First-principles data

HISS predicts that rhodium at an interstitial site (Rh_i) in hexagonal GaN (M_tot = 2 μ_B at q = +1, M_tot = 1 μ_B at q = 0) (remark: one vibration describes it poorly; such values missed their lab check) has a Huang–Rhys factor on the q = +1 potential energy surface, starting from the q = 0 structure of 40, an effective mode energy in charge state +1, one-dimensional +1/0 configuration coordinate of 23 meV, a Huang–Rhys factor on the q = 0 potential energy surface, starting from the q = +1 structure of 88, an effective mode energy in charge state 0, one-dimensional +1/0 configuration coordinate of 20 meV and a luminescence band width at 0 K for capture of a hole by the defect with charge 0 of 0.31 eV. RPBE//r2SCAN+rVV10 gives the etch step CHF3(g) → CF2 (near the surface, with no covalent bond to it) + F (on 1 Hf) + H (on 1 O) (CHF3 breaking its C-F bond) on bare a-HfO2 (1.19 nm² surface cell) (remark: not checked against measurements; one patch of a glass that a learned potential made) an E(TS) − E(adsorbed state) of 0.60 eV, an E_TS relative to the separated reactants of 0.44 eV and an E_b,rev of 0.33 eV. collision-limit rate theory on PW6B95-D3(BJ)//ωB97X-D3(BJ) gives the gas-phase ligand exchange AlF3 + AlI3 → AlF2I + AlFI2 (remark: not checked against measurements; no saddle was found, and the real rate may be far lower; the pair may be trapped as a complex) a common logarithm of an upper bound on the second-order rate coefficient in cm³ molecule⁻¹ s⁻¹ at 100 °C in the infinite-pressure limit of -9.7, a common logarithm of an upper bound on the second-order rate coefficient in cm³ molecule⁻¹ s⁻¹ at 200 °C in the infinite-pressure limit of -9.6, a common logarithm of an upper bound on the second-order rate coefficient in cm³ molecule⁻¹ s⁻¹ at 300 °C in the infinite-pressure limit of -9.5 and a common logarithm of an upper bound on the second-order rate coefficient in cm³ molecule⁻¹ s⁻¹ at 400 °C in the infinite-pressure limit of -9.5. RPBE//rev-vdW-DF2 predicts that the reaction Ru(dmpd)2* → Ru(CH3C(CH)CHC(CH2)CH3)(dmpd)* + H* on Ru(0001) precovered with 3.8 NH per nm² (1.59 nm² cell, dmpd: 2,4-dimethylpentadienyl) (remark: the barrier may be too low, as DFT didn't follow the whole path; any barrier to entering the layer is left out) has an apparent activation energy relative to the gas-phase reactant of 2.67 eV. r2SCAN+rVV10 gives ZrO2:Sn (polar orthorhombic, Pca2_1) with Sn on 3.12% of cation sites and 3.12% of O sites vacant, the vacancies uncompensated (σ = 0, Zr31SnO62 SQS (one configuration), homogeneous P reversal through Pbcm, O anions traversing the metal planes) an average displacement of the anions with respect to the cations of 0.694 Å and an average effective charge carried by an anion during switching of -2.08 e. HSE06 predicts that vacant N site near the junction of Si2N2O with the (001) surface of Si (site in the amorphous Si2N2O film, 0.7 Å off interface 2, CN = 3 (Si)) (remark: one site in one model; one charge is only metastable; the defect moves or rebonds away from this site; this method missed its lab check) has a thermodynamic charge-state transition energy (+1/-1) measured from the valence band top of amorphous Si2N2O of 2.91 eV and a CTL (+1/-1) depth below the a-Si2N2O CBM of 2.10 eV. harmonic transition-state theory on RPBE//rev-vdW-DF2 gives the Mo(110) surface reaction step MoOCl4(s) + AlH3(s) → AlH3Cl(s) + MoOCl3(s), with (s) denoting an adsorbed surface species (remark: the barrier may be far too high, as the path may not begin at the reactant's lowest pose; only an estimate, as no saddle converged) a log10 of the forward reaction rate per site in s⁻¹ at unit coverages and 200 °C of 3.1, a log10 of the forward reaction rate per site in s⁻¹ at unit coverages and 300 °C of 4.7 and a log10 of the forward reaction rate per site in s⁻¹ at unit coverages and 400 °C of 5.7. HSE06 on r2SCAN geometries predicts that an In atom (bonded to 6 O; 3.54 Å from the defect) at an O vacancy (charge 0; the missing O was bonded to 2 In, 1 Ga and 1 Zn; nearest metals In at 1.8 Å, Zn at 1.9 Å, Ga at 2.2 Å, In at 2.7 Å and Zn at 3.2 Å) in amorphous InGaZnO4 (remark: such values missed their lab check, which had only other elements; a learned potential made the glass) has a quadrupole coupling constant C_Q of ¹¹⁵In of -245 MHz.